Calculated properties

Formula & Space group & Theory & ΔH_mix relative to LiAgIn2S4 (I-4) and NaAgIn2S4 (I-4) [meV atom⁻¹] \\
\hline
In4Ag2LiNaS8 & C2, #5 & PET-MAD-S 1.6+D3(BJ) (machine-learned potential) & 5.398 \\